DFT results

Calculations on a Zn atom (bonded to 4 O; 3.94 Å from the defect) at an O vacancy holding one H (charge -1; as H on metal; the missing O was bonded to 2 Ga and 1 Zn; nearest metals Zn at 1.8 Å, Ga at 1.9 Å, Ga at 2.1 Å, Zn at 2.7 Å and Ga at 3.4 Å) in amorphous Ga-Zn-O with Ga:Zn = 1:2 with LAK on r2SCAN geometries (remark: such values missed their lab check; a learned potential made the glass; metals trap two of the electrons, and in HSE06 such forms are almost never as stable as charge +1) yield a quadrupole coupling C_Q of ⁶⁷Zn of 32.0 MHz.

Calculations on a Zn atom (bonded to 4 O; 3.30 Å from the defect) at interstitial H (charge +1; as a hydroxyl; nearest metals Ga at 2.5 Å, Zn at 2.6 Å, Zn at 2.9 Å, Zn at 2.9 Å and Zn at 3.0 Å) in amorphous Ga-Zn oxide (Ga:Zn = 1:5) with DFT (r2SCAN) (remark: such values missed their lab check; a learned potential made the glass) yield a quadrupole coupling C_Q of ⁶⁷Zn of -19.1 MHz and a field-gradient asymmetry η of 0.31.

Calculations on a Zn atom (bonded to 4 O at 1.96 to 2.05 Å) in amorphous Ga-Zn-O with Ga:Zn = 2:1 (defect-free quenched configuration #4) with r2SCAN with semicore states (remark: such values missed their lab check; a learned potential made the glass; the sign means little, as η is near 1) yield a quadrupole coupling C_Q of ⁶⁷Zn of 18.5 MHz.

Calculations on a Zn atom (neighbours O at 1.92, 1.93, 1.97 and 1.99 Å; nearest metal Zn at 2.90 Å; 2.46 Å from the defect) at interstitial H (charge +1; as a hydroxyl; nearest metals Zn at 2.4 Å, Zn at 2.5 Å, Zn at 2.5 Å, Zn at 2.7 Å and In at 3.2 Å) in amorphous In-Ga-Zn oxide (In:Ga:Zn = 1:1:4) with HSE06 on r2SCAN geometries (remark: such values missed their lab check; a learned potential made the glass) yield a quadrupole coupling C_Q of ⁶⁷Zn of 15.3 MHz and a field-gradient asymmetry η of 0.83.

Calculations on a Zn atom (bonded to 4 O; 3.65 Å from the defect) at an O vacancy holding one H (charge +1; as H on metal; the missing O was bonded to 1 In and 2 Zn; nearest metals Zn at 1.8 Å, In at 2.0 Å, Zn at 2.6 Å, Zn at 3.4 Å and Zn at 3.4 Å) in amorphous phase of In-Ga-Zn-O with 2:1:3 cation stoichiometry with LAK on r2SCAN geometries (remark: such values missed their lab check; a learned potential made the glass) yield a quadrupole coupling C_Q of ⁶⁷Zn of -23.3 MHz.

Calculations on a Zn atom (bonded to 5 O; 3.52 Å from the defect) at an O vacancy holding one H (charge -1; as H on metal; the missing O was bonded to 1 Ga and 2 Zn; nearest metals Zn at 1.2 Å, Zn at 1.8 Å, Ga at 1.9 Å, Zn at 3.3 Å and Ga at 3.8 Å) in a-InGaZnO4 at a low density of 5.53 g/cm³ with DFT (r2SCAN) (remark: such values missed their lab check; a learned potential made the glass; it may ionize in a larger cell; metals trap two of the electrons, and in HSE06 such forms are almost never as stable as charge +1) yield a quadrupole coupling C_Q of ⁶⁷Zn of 8.1 MHz and a field-gradient asymmetry η of 0.78.

With DFT (r2SCAN), we obtain for a Zn atom (bonded to 4 O; 3.48 Å from the defect) at an O vacancy (charge +2; the missing O was bonded to 2 In and 1 Zn; nearest metals In at 1.7 Å, In at 2.4 Å, Zn at 2.8 Å, Ga at 3.1 Å and Zn at 3.5 Å) in amorphous phase of In-Ga-Zn-O with 2:1:2 cation stoichiometry (remark: such values missed their lab check; a learned potential made the glass) a quadrupole coupling C_Q of ⁶⁷Zn of -14.0 MHz and a field-gradient asymmetry η of 0.77.

With LAK on r2SCAN geometries, we obtain for a Zn atom (bonded to 4 O at 1.89 to 2.01 Å) in amorphous phase of In-Ga-Zn-O with 2:1:1 cation stoichiometry (defect-free quenched configuration #8) (remark: such values missed their lab check; a learned potential made the glass) a quadrupole coupling C_Q of ⁶⁷Zn of -20.6 MHz.

Calculations on a Zn atom (bonded to 4 O; 2.75 Å from the defect) at an O vacancy (charge 0; the missing O was bonded to 1 In, 1 Ga and 2 Zn; nearest metals Zn at 1.6 Å, Zn at 1.7 Å, In at 2.2 Å, Ga at 2.4 Å and Zn at 2.8 Å) in amorphous phase of In-Ga-Zn-O with 1:3:6 cation stoichiometry with LAK on r2SCAN geometries (remark: such values missed their lab check; a learned potential made the glass) yield a quadrupole coupling C_Q of ⁶⁷Zn of 29.2 MHz.

With HSE06 on r2SCAN geometries, we obtain for a Zn atom (bonded to 5 O; 3.22 Å from the defect) at an O vacancy holding one H (charge +1; as H on metal; the missing O was bonded to 2 Ga and 1 Zn; nearest metals Ga at 1.8 Å, Zn at 2.2 Å, Ga at 2.9 Å, Zn at 3.1 Å and Zn at 3.2 Å) in amorphous phase of In-Ga-Zn-O with 1:1:2 cation stoichiometry (remark: such values missed their lab check; a learned potential made the glass; includes a lasting rearrangement of the glass) a quadrupole coupling C_Q of ⁶⁷Zn of -28.5 MHz.

Calculations on a Zn atom (bonded to 4 O; 3.08 Å from the defect) at interstitial H (charge +1; as a hydroxyl; nearest metals In at 2.6 Å, Zn at 2.7 Å, In at 2.8 Å, In at 2.8 Å and Ga at 2.9 Å) in amorphous phase of In-Ga-Zn-O with 5:1:6 cation stoichiometry with HSE06 on r2SCAN geometries (remark: such values missed their lab check; a learned potential made the glass) yield a quadrupole coupling C_Q of ⁶⁷Zn of 9.1 MHz.

With DFT (r2SCAN), we obtain for a Zn atom (bonded to 4 O; 2.48 Å from the defect) at interstitial H (charge -1; as a hydroxyl; nearest metals Zn at 2.2 Å, Zn at 2.4 Å, Zn at 2.5 Å, Zn at 2.5 Å and Zn at 2.6 Å) in amorphous In-Zn-O with In:Zn = 1:2 (remark: such values missed their lab check; a learned potential made the glass; it may ionize in a larger cell; metals trap two of the electrons, and in HSE06 such forms are almost never as stable as charge +1; includes a lasting rearrangement of the glass) a quadrupole coupling C_Q of ⁶⁷Zn of -23.2 MHz and a field-gradient asymmetry η of 0.72.

With LAK on r2SCAN geometries, we obtain for a Zn atom (bonded to 4 O; 3.29 Å from the defect) at an O vacancy (charge +2; the missing O was bonded to 3 Ga and 1 Zn; nearest metals Ga at 2.1 Å, Ga at 2.3 Å, Ga at 2.3 Å, Zn at 2.4 Å and Ga at 3.0 Å) in amorphous In-Ga-Zn oxide (In:Ga:Zn = 1:3:2) (remark: such values missed their lab check; a learned potential made the glass) a quadrupole coupling C_Q of ⁶⁷Zn of 47.8 MHz.

With LAK on r2SCAN geometries, we obtain for a Zn atom (bonded to 3 O and 1 H; to 4 O without the defect; 1.97 Å from the defect) at an O vacancy holding two H (charge +2; as one H on metal and a hydroxyl; the missing O was bonded to 2 In and 2 Zn; nearest metals In at 1.9 Å, Zn at 2.1 Å, Zn at 2.2 Å, In at 2.6 Å and Zn at 3.7 Å) in amorphous phase of In-Ga-Zn-O with 5:1:3 cation stoichiometry (remark: such values missed their lab check; a learned potential made the glass) a quadrupole coupling C_Q of ⁶⁷Zn of 30.7 MHz.

Calculations on a Zn atom (bonded to 4 O at 1.93 to 2.20 Å) in amorphous phase of In-Ga-Zn-O with 3:2:1 cation stoichiometry (defect-free quenched configuration #5) with LAK on r2SCAN geometries (remark: such values missed their lab check; a learned potential made the glass) yield a quadrupole coupling C_Q of ⁶⁷Zn of -26.8 MHz.

Calculations on a Zn atom (bonded to 4 O; 3.96 Å from the defect) at an O vacancy (charge +2; the missing O was bonded to 1 In, 1 Ga and 1 Zn; nearest metals Zn at 2.5 Å, In at 2.8 Å, Ga at 2.9 Å, Ga at 3.2 Å and Zn at 3.3 Å) in amorphous phase of In-Ga-Zn-O with 1:2:1 cation stoichiometry with LAK on r2SCAN geometries (remark: such values missed their lab check; a learned potential made the glass) yield a quadrupole coupling C_Q of ⁶⁷Zn of 27.9 MHz.

With LAK on r2SCAN geometries, we obtain for a Zn atom (bonded to 4 O at 1.89 to 2.14 Å) in amorphous Ga-Zn-O with Ga:Zn = 1:1 (defect-free quenched configuration #3) (remark: such values missed their lab check; a learned potential made the glass) a quadrupole coupling C_Q of ⁶⁷Zn of 18.3 MHz.

With LAK on r2SCAN geometries, we obtain for a Zn atom (bonded to 4 O at 1.95 to 2.04 Å) in amorphous In-Zn-O with In:Zn = 1:3 (defect-free quenched configuration #5) (remark: such values missed their lab check; a learned potential made the glass) a quadrupole coupling C_Q of ⁶⁷Zn of 17.5 MHz.

Calculations on a Zn atom (bonded to 5 O at 1.99 to 2.12 Å) in amorphous phase of In-Ga-Zn-O with 2:3:1 cation stoichiometry (defect-free quenched configuration #3) with LAK on r2SCAN geometries (remark: such values missed their lab check; a learned potential made the glass) yield a quadrupole coupling C_Q of ⁶⁷Zn of 21.3 MHz.

With LAK on r2SCAN geometries, we obtain for a Zn atom (bonded to 4 O at 1.92 to 1.97 Å) in amorphous In-Ga-Zn oxide (In:Ga:Zn = 3:1:1) (defect-free, quenched sample 5) (remark: such values missed their lab check; a learned potential made the glass; the sign means little, as η is near 1) a quadrupole coupling C_Q of ⁶⁷Zn of -7.8 MHz.

Calculations on a Zn atom (bonded to 4 O at 1.96 to 2.04 Å) (the lower in coupling of 2 such) in amorphous In-Zn-O with In:Zn = 1:5 (defect-free quenched configuration #3) with LAK on r2SCAN geometries (remark: such values missed their lab check; a learned potential made the glass) yield a quadrupole coupling C_Q of ⁶⁷Zn of -17.5 MHz.

Calculations on a Zn atom (bonded to 5 O; 3.37 Å from the defect) at interstitial H (charge -1; as H on metal; nearest metals In at 1.9 Å, In at 1.9 Å, In at 3.1 Å, In at 3.3 Å and Zn at 3.4 Å) in amorphous In-Zn-O with In:Zn = 5:1 with HSE06 on r2SCAN geometries (remark: such values missed their lab check; a learned potential made the glass; usually not the lowest form at this charge; the sign means little, as η is near 1) yield a quadrupole coupling C_Q of ⁶⁷Zn of -26.2 MHz.

With LAK on r2SCAN geometries, we obtain for a Zn atom (neighbours O at 1.93, 1.97, 2.01 and 2.02 Å; nearest metal In at 3.07 Å; 2.23 Å from the defect) at an O vacancy (charge +2; the missing O was bonded to 2 In and 1 Zn; nearest metals Zn at 2.2 Å, In at 2.3 Å, In at 2.9 Å, Ga at 3.0 Å and In at 3.6 Å) in amorphous In-Ga-Zn oxide (In:Ga:Zn = 10:1:1) (remark: such values missed their lab check; a learned potential made the glass) a quadrupole coupling C_Q of ⁶⁷Zn of 27.7 MHz and a field-gradient asymmetry η of 0.23.

With LAK on r2SCAN geometries, we obtain for a Zn atom (bonded to 4 O; 3.59 Å from the defect) at interstitial H (charge -1; as a hydroxyl; nearest metals In at 2.4 Å, Ga at 2.5 Å, In at 2.5 Å, In at 2.6 Å and Zn at 2.7 Å) in amorphous phase of In-Ga-Zn-O with 4:1:1 cation stoichiometry (remark: such values missed their lab check; a learned potential made the glass; it may ionize in a larger cell; metals trap two of the electrons, and in HSE06 such forms are almost never as stable as charge +1; includes a lasting rearrangement of the glass) a quadrupole coupling C_Q of ⁶⁷Zn of 8.4 MHz.